* ZrHfO₄ (space group Pc, no. 7), fluorine substituting for oxygen adjacent to aluminum substituting for hafnium (F(O)–Al(Hf)), polar orthorhombic phase, Hf and Zr in alternate (001) planes, charge -1, spin 1/2, on the O site with 2 Hf and 1 Zr at a mean 2.11 Å, about C1 symmetry, nucleus: Zr with 7 O at 2.07 to 2.26 Å, 3.52 Å from the atom with the most spin: r2SCAN on HSE06 geometries (remark: hardly checked against measurements for such a metal; the orbital term is left out, and may be large; the isotropic part lacks core polarization; in a test radical the isotropic part was over 25% off the all-electron value) axial hyperfine parameter b of ⁹¹Zr (defined by A∥ = a + 2b) 1.36 MHz
* bare (101̄0) facet of hexagonal wurtzite ZnO, Cl atom (bonded to 2 Zn of the surface) of the adsorbed product of the step SiCl3* → SiCl2* + Cl* (earlier: Si2Cl6 dissociates at its bond to SiCl3; SiCl3 = trichlorosilyl), adsorbed at an areal density of 0.75/nm²: r2SCAN+rVV10 (remark: the product may have lower forms) shortest adsorbate–surface Cl–Zn distance 2.33 Å, longest adsorbate–surface Cl–Zn bond 2.36 Å, vertical offset Δz from the highest non-H atom of the pre-adsorption surface 1.8 Å
* monoclinic HfO₂ (space group P2₁/c, no. 14), hydrogen interstitial adjacent to niobium substituting for hafnium (Hᵢ–Nb(Hf)), charge -1, spin 1/2, about C1 symmetry, nucleus: O with 3 Hf at 2.08 to 2.22 Å, 1 H at 2.14 Å and 1 Nb at 2.18 Å, 2.18 Å from the atom with the most spin: HSE06 hybrid DFT ¹⁷O principal hyperfine coupling constant (smallest in magnitude) -2.07 MHz, ¹⁷O A-tensor eigenvalue of intermediate magnitude 5.91 MHz, ¹⁷O principal hyperfine coupling constant (largest in magnitude) 7.87 MHz, core-polarisation term of the isotropic ¹⁷O HFCC 0.91 MHz
* IrSi (space group Pnma, no. 62), beryllium substituting for iridium (Be(Ir)): RPBE on r2SCAN geometries (remark: not checked against measurements) defect formation energy of dissolved Be, chemical potentials fixed by bulk Be and bulk Ir 0.93 eV
* the aqueous cleavage of the Zr-O bond of Zr(OSiH3)2(OH)-OSiH3 (a cluster model of a silicate of Zr) by HCl, 3 further explicit waters, etchant at 1 mol/L, its parts already together, a path on which the metal first binds the new group: ωB97M-V/C-PCM//B3LYP-D4 (remark: this method missed its lab check; includes the metal's uptake of water; the metal may hold too few waters; forms with a further bridge, which can be much lower, were left out) ΔG(separated reactants → reactant complex) at 25 °C -87.3 kJ mol⁻¹, G(TS1) − G(separated reactants) for Zr–Cl formation at 25 °C -58.4 kJ mol⁻¹, ΔG(INT1) at 25 °C relative to separated reactants (scissile bond intact, incoming non-water ligand coordinated to the metal) -95.9 kJ mol⁻¹, Gibbs free energy of TS2 (3 H transfers) relative to the separated reactants at 25 °C -33.0 kJ mol⁻¹, G_rel of intermediate 2 after coordination of a new non-water ligand to the metal and before bond cleavage (25 °C, reference: separated reactants) -62.6 kJ mol⁻¹, ΔG(TS3, Zr–O cleavage) vs. separated reactants at 25 °C -41.6 kJ mol⁻¹
* near-interface V_Si-3H complex at SiO₂ on Si(001), model 2, 2.7 Å from interface 1 on the Si side: HISS (remark: one site in one model; includes a wider rearrangement of the stack; not checked against measurements) energy of the passivation reaction with respect to free H₂ molecules, for a Fermi level at the center of the Si bandgap (negative values exothermic) -2.42 eV
* S replacing O near the interface of amorphous HfO₂ on a single MoS₂ layer, within a-HfO₂, 1.4 Å beyond interface 2, first shell of 3 Hf: HSE06+D3(BJ) (remark: one site in one model; a metastable level; includes a wider rearrangement of the stack; this method missed its lab check) Et − EV (+1/0, ML MoS₂) 0.79 eV, (+1/0) charge transition level relative to the monolayer MoS₂ CBM, measured downward 1.33 eV, ε(+1/0) − E_VBM, a-HfO₂ 1.69 eV, depth of the (+1/0) defect level below the conduction band edge of amorphous HfO₂ 3.86 eV
* the aqueous cleavage of the Si-N bond of Si(CH3)(OH)2-NHSiH3 (a cluster model of SiCN) by two HF, 3 further explicit waters, etchant at 1 mol/L, its parts already together, associative path: LC-ωPBE-D3(BJ)/SMD//B3LYP-D4 (remark: this method missed its lab check; the change with temperature is unreliable; ωB97M-V's Si-N barriers are far below those from measured etch rates) log10 of the per-bond transition state theory rate in s⁻¹ at 80 °C with 1 M preformed etchant complex 5.3
* non-crystalline In-Ga oxide of metal composition In:Ga = 1:2, O atom (bonded to 1 In and 2 Ga; 3.27 Å from the defect) at an O vacancy holding two H (charge 0; as two H on metals; the missing O was bonded to 3 Ga; nearest metals Ga at 1.9 Å, Ga at 2.3 Å, Ga at 2.4 Å, Ga at 2.9 Å and Ga at 3.0 Å): LAK on r2SCAN geometries (remark: such values missed their lab check; a learned potential made the glass) electric quadrupole coupling constant C_Q of the O-17 nucleus -4.80 MHz
* amorphous In-Ga-Zn-O (In:Ga:Zn = 2:3:1), O atom (bonded to 2 In and 2 Zn; 3.32 Å from the defect) at an O vacancy holding one H (charge +1; as H on metal; the missing O was bonded to 1 In, 1 Ga and 2 Zn; nearest metals Zn at 1.9 Å, Zn at 2.0 Å, Ga at 2.1 Å, In at 2.4 Å and In at 3.3 Å): HSE06 on r2SCAN geometries (remark: such values missed their lab check; a learned potential made the glass) electric quadrupole coupling constant C_Q of the O-17 nucleus -1.85 MHz
* gaseous W(CO)5(PMe3), name: pentacarbonyl(trimethylphosphine)tungsten: ωB97X-D3(BJ) maximum C-W-P angle 178 °
* Hf (space group P63/mmc), dissolved In: r2SCAN meta-GGA (remark: this method missed its lab check on differences between solutes) activation energy for vacancy-mediated diffusion at equilibrium, referenced to the most stable site 3.50 eV
* TiZrPb₂O₆ (space group R3m, no. 160), platinum interstitial (Ptᵢ): DD-RSH-CAM (remark: a lower state may be missing; a charge may not be stable; this method missed its lab check on levels) ZPL energy for electron capture by the +3 charge state 2.94 eV, E_rel (e⁻ capture at q = +3) 0.63 eV, average phonon energy for electron capture in charge state +3 48 meV, classical ΔEb for nonradiative electron capture at charge +3 2.12 eV, Eem (radiative e⁻ capture, initial charge +3) 2.31 eV, emission FWHM at 300 K for electron capture in charge state +3 0.48 eV
* C-doped BP (F-43m, 3.12% of P sites substituted, 1.3×10²¹ cm⁻³), neutral dopants arranged periodically, fixed undoped r2SCAN cell, without spin-orbit interaction: TASK on r2SCAN geometries (remark: the same calculation in HSE06 missed its lab check) optical effective mass of the undoped host at the same hole concentration in the rigid-band approximation 0.374 m_e, unscreened plasma energy of the undoped host in the rigid-band approximation at the same hole concentration 2.22 eV
* non-crystalline In-Ga oxide of metal composition In:Ga = 3:1, In atom (with a share of the trapped electrons; neighbours O at 2.19, 2.24, 2.27, 2.58 and 2.64 Å; nearest metal In at 3.08 Å; 1.48 Å from the defect) at an O vacancy (charge 0; the missing O was bonded to 3 In and 1 Ga; nearest metals In at 1.5 Å, In at 2.4 Å, Ga at 2.5 Å, In at 2.6 Å and In at 2.8 Å): HSE06 on r2SCAN geometries (remark: such values missed their lab check, which had only other elements; a learned potential made the glass; it may ionize in a larger cell; includes a lasting rearrangement of the glass) indium-115 quadrupolar coupling C_Q 246 MHz, asymmetry ηQ of the quadrupole coupling tensor 0.53
* sapphire (Al₂O₃), oxygen self-interstitial adjacent to hafnium substituting for aluminum (Oᵢ–Hf(Al)), charge +2, spin 1/2, about C1 symmetry, nucleus: O with 1 O at 1.35 Å, 1 Al at 1.78 Å and 1 Hf at 2.45 Å, part of the defect and with the most spin: r2SCAN on HSE06 geometries (remark: in a test radical the isotropic part was over 25% off the all-electron value) isotropic part of the ¹⁷O hyperfine tensor -63.6 MHz, ¹⁷O anisotropic hfi parameter (A∥ − a)/2 -84.9 MHz